Compound & System & Theory & Remark & Share of the named motion in the band [%] \\
\hline
adsorbate-free Ir(111) & band of the skeletal bend at CH bonded to two C and Ir (mixed with the bend of IrH bonded to 9 Ir; the 3rd highest in wavenumber of 3 such; 2 modes per cell) at the reacting site before the step C5H5* + H* → CpH (earlier: CpH dissociates at a bond to H), computational cell 1.0 nm² in area & r2SCAN+rVV10 & - & 40 \\
adsorbate-free Mo(110) & band of the bend of CH bonded to two C and two Mo (mixed with the skeletal bend at CH bonded to two C and two Mo; the 7th highest in wavenumber of 7 such; 3 modes per cell) at the reacting site after the step RuCp2 → Ru(C5H5)* + C5H5*, computational cell 1.1 nm² in area & r2SCAN+rVV10 & the product may have lower forms & 58 \\
low-cristobalite SiO₂(101) (single-silanol coverage: 4.9 nm⁻²) & band of the bend of OH bonded to Hf (mixed with the torsion of OH bonded to Si; one mode per cell) at the reacting site before the step O-HfCl2(OH)* + H2O → O-HfCl(OH)2* + HCl (earlier: HfCl4 binds at O-H and loses Cl as HCl, then H2O replaces the grafted group's Cl with OH, releasing HCl), computational cell 1.6 nm² in area & r2SCAN+rVV10 & - & 59 \\
adsorbate-free Cu(111) & band of the bend of CH bonded to two C (mixed with the bend of CH bonded to two C and Ru; bend of CH bonded to two C and Cu; one mode per cell) at the reacting site after the step RuCp2 → Ru(C5H5)* + C5H5*, computational cell 0.9 nm² in area & r2SCAN+rVV10 & the product may have lower forms & 46 \\
clean alpha-Al₂O₃ (0001) & band of the rock of CH3 bonded to N (the 2nd highest in wavenumber of 4 such; one mode per cell) at the reacting site after the step SiMe2(NMe2)2 → SiMe2(NMe2)* + NMe2*, computational cell 1.4 nm² in area & r2SCAN+rVV10 & other bonds also changed, which the equation doesn't show; the product may have lower forms & 75 \\
OH-covered monoclinic HfO₂(1̄11) (2.3 terminal OH nm⁻², 2.3 bridging OH nm⁻²) & band of the skeletal bend at Mo bonded to five F and two O (mixed with the skeletal bend at Hf bonded to F and six O; the lower in wavenumber of 2 such; one mode per cell) at the reacting site after the step O-H* + MoF6 → O-MoF5* + HF, computational cell 1.3 nm² in area & r2SCAN+rVV10 & other bonds also changed, which the equation doesn't show; the product may have lower forms; less sure, as it couples to atoms that were held & 55 \\
Si0.5Ge0.5(100), with OH on each dimer's Si and H on its Ge, on alternate sides of the row & band of the skeletal bend at Si bonded to three C and O (mixed with the motion of the slab's own bonds; one mode per cell) at the reacting site after the step O-H* + SiMe3(NMe2) → O-SiMe3* + HNMe2, 1.2 nm² cell & r2SCAN+rVV10 & one random arrangement of the alloy; the product may have lower forms & 55 \\
hydroxylated hexagonal La₂O₃(0001) with 10.0 × 10¹⁴ OH per cm² & band of the symmetric La-O stretch of OH bonded to Hf and two La (mixed with the skeletal bend at Hf bonded to three Cl and three O; one mode per cell) at the reacting site after the step O-H* + HfCl4 → O-HfCl3* + HCl, computational cell 1.2 nm² in area & r2SCAN+rVV10 & one of several forms of this termination; the product may have lower forms; less sure, as it couples to atoms that were held & 26 \\
AlN(101̄0) with OH and H coadsorbed one per site on all first-layer Al and N atoms respectively & band of the Al-O stretch of OH bonded to Al (one mode per cell), computational cell 0.9 nm² in area & r2SCAN+rVV10 & - & 76 \\
β-Si3N4(0001) with 6.0 NH2 and 6.0 NH per nm² & band of the skeletal bend at Si bonded to C, N and two O (mixed with the skeletal bend at C bonded to two C and Si; skeletal bend at CH bonded to two C; the 2nd highest in wavenumber of 3 such; one mode per cell) at the reacting site after the step N-H* + SiPh(OMe)3 → N-SiPh(OMe)2* + MeOH, 1.5 nm² cell & r2SCAN+rVV10 & the product may have lower forms; less sure, as it couples to atoms that were held & 38 \\
adsorbate-free Al(111) & band of the wag of CH2 bonded to C and Ru (2 modes per cell) at the reacting site after the step Ru(dmbd)(CO)3 → Ru(dmbd)(CO)2* + CO* (dmbd = 2,3-dimethylbutadiene), computational cell 1.1 nm² in area & r2SCAN+rVV10 & the product may have lower forms & 77 \\
adsorbate-free Ta(110) & band of the bend of CH bonded to two C and two Ta (mixed with the skeletal bend at CH bonded to two C and two Ta; the 9th highest in wavenumber of 9 such; one mode per cell) at the reacting site after the step RuCp2 → Ru(C5H5)* + C5H5*, computational cell 1.2 nm² in area & r2SCAN+rVV10 & the product may have lower forms & 52 \\